r²SCAN predicts that an O atom (bonded to 3 In and 1 Zn at 2.03 to 2.27 Å) in amorphous In-Ga-Zn oxide (In:Ga:Zn = 3:2:1) (defect-free, quenched sample 8) (remark: such values missed their lab check; a learned potential made the glass) has an oxygen-17 quadrupolar coupling C_Q of 2.54 MHz and an asymmetry parameter η of the electric field gradient tensor of 0.69.

LAK on r²SCAN geometries predicts that an O atom (bonded to 2 In and 2 Zn; 3.59 Å from the defect) at interstitial H (charge -1; as H on metal; nearest metals Zn at 1.6 Å, In at 2.2 Å, Zn at 2.6 Å, Ga at 2.7 Å and Ga at 3.1 Å) in In-Ga-Zn oxide (amorphous, 1:3:6 metal atomic ratio) (remark: such values missed their lab check; a learned potential made the glass; usually not the lowest form at this charge; includes a lasting rearrangement of the glass) has an oxygen-17 quadrupolar coupling C_Q of -3.10 MHz.

r²SCAN predicts that an O atom (bonded to 3 In and 1 Zn; 3.11 Å from the defect) at an O vacancy (charge +2; the missing O was bonded to 2 In and 2 Zn; nearest metals Zn at 2.1 Å, In at 2.2 Å, In at 2.3 Å, Zn at 2.4 Å and Zn at 3.2 Å) in amorphous In-Ga-Zn oxide (In:Ga:Zn = 5:1:6) (remark: such values missed their lab check; a learned potential made the glass) has an oxygen-17 quadrupolar coupling C_Q of 1.94 MHz and an asymmetry parameter η of the electric field gradient tensor of 0.74.

HSE06 on r²SCAN geometries gives an O atom (bonded to 2 In and 2 Ga at 1.93 to 2.25 Å) in amorphous indium gallium oxide with an atomic In:Ga ratio of 1:2 (sample 6, generated by quenching, no defect introduced) (remark: such values missed their lab check; a learned potential made the glass) an oxygen-17 quadrupolar coupling C_Q of 3.13 MHz.

r²SCAN gives an O atom (bonded to 2 Ga and 1 Zn; 3.04 Å from the defect) at interstitial H (charge +1; as a hydroxyl; nearest metals Ga at 2.3 Å, Zn at 2.4 Å, Zn at 2.5 Å, Ga at 2.7 Å and Ga at 2.8 Å) in amorphous gallium zinc oxide with an atomic Ga:Zn ratio of 1:1 (remark: such values missed their lab check; a learned potential made the glass) an oxygen-17 quadrupolar coupling C_Q of 4.42 MHz and an asymmetry parameter η of the electric field gradient tensor of 0.65.

LAK on r²SCAN geometries gives an O atom (of a hydroxyl; neighbours Zn at 1.99 Å (which has 5 O), In at 2.25 Å (6 O), In at 2.33 Å (5 O); H at 0.988 Å; 0.99 Å from the defect) at interstitial H (charge +1; as a hydroxyl; nearest metals Zn at 2.5 Å, In at 2.8 Å, In at 2.9 Å, In at 2.9 Å and In at 3.0 Å) in In-Ga-Zn oxide (amorphous, 10:1:1 metal atomic ratio) (remark: such values missed their lab check; a learned potential made the glass) an oxygen-17 quadrupolar coupling C_Q of -6.12 MHz and an asymmetry parameter η of the electric field gradient tensor of 0.09.

HSE06 on r²SCAN geometries predicts that an O atom (bonded to 2 Ga and 2 Zn at 1.88 to 2.17 Å) in a-InGaZnO4 obtained at a quenching rate of 3 K ps⁻¹ (sample 6, generated by quenching, no defect introduced) (remark: such values missed their lab check; a learned potential made the glass) has an oxygen-17 quadrupolar coupling C_Q of 3.51 MHz.

LAK on r²SCAN geometries predicts that an O atom (bonded to 1 In and 3 Zn; 2.64 Å from the defect) at two interstitial H from a split H2 (charge 0; as one H on metal and a hydroxyl; the metals nearest to either H are Zn at 1.6 Å, Zn at 2.4 Å, Zn at 2.4 Å, Zn at 2.5 Å and In at 2.6 Å) in amorphous indium zinc oxide with an atomic In:Zn ratio of 1:2 (remark: such values missed their lab check; a learned potential made the glass) has an oxygen-17 quadrupolar coupling C_Q of -2.03 MHz.

HSE06 on r²SCAN geometries gives an O atom (bonded to 1 Ga and 2 Zn; 2.95 Å from the defect) at two interstitial H from a split H2 (charge 0; as one H on metal and a hydroxyl; the metals nearest to either H are In at 1.9 Å, Zn at 2.4 Å, Zn at 2.4 Å, Zn at 2.5 Å and Zn at 2.5 Å) in In-Ga-Zn oxide (amorphous, 2:1:2 metal atomic ratio) (remark: such values missed their lab check; a learned potential made the glass) an oxygen-17 quadrupolar coupling C_Q of -3.21 MHz.

r²SCAN predicts that an O atom (neighbours Ga at 1.94 Å (which has 4 O), Ga at 1.94 Å (4 O), Zn at 2.06 Å (4 O), In at 2.25 Å (5 O); 3.15 Å from the defect) at an O vacancy holding two H (charge 0; as two H on metals; the missing O was bonded to 2 In and 2 Zn; nearest metals In at 2.0 Å, Zn at 2.1 Å, Zn at 2.2 Å, In at 2.9 Å and Ga at 3.1 Å) in amorphous In-Ga-Zn oxide (In:Ga:Zn = 1:1:4) (remark: such values missed their lab check; a learned potential made the glass) has an oxygen-17 quadrupolar coupling C_Q of -2.50 MHz and an asymmetry parameter η of the electric field gradient tensor of 0.54.

HSE06 on r²SCAN geometries predicts that an O atom (bonded to 1 In and 2 Ga; 3.82 Å from the defect) at interstitial H (charge +1; as a hydroxyl; nearest metals Ga at 2.5 Å, In at 2.6 Å, Ga at 2.6 Å, In at 2.6 Å and Ga at 2.7 Å) in amorphous indium gallium oxide with an atomic In:Ga ratio of 1:5 (remark: such values missed their lab check; a learned potential made the glass) has an oxygen-17 quadrupolar coupling C_Q of 6.23 MHz.

r²SCAN gives an O atom (bonded to 1 In, 1 Ga and 1 Zn at 1.81 to 2.15 Å) in amorphous In-Ga-Zn oxide (In:Ga:Zn = 1:1:2) (defect-free, quenched sample 7) (remark: such values missed their lab check; a learned potential made the glass) an oxygen-17 quadrupolar coupling C_Q of 4.44 MHz and an asymmetry parameter η of the electric field gradient tensor of 0.49.